r2SCAN+rVV10 gives SrLu2Ga2OS6 in P312 a mass density of 4.61 g/cm3, an energy relative to competing phases of 189 meV/atom and an atomisation energy per atom of 5.05 eV atom⁻¹.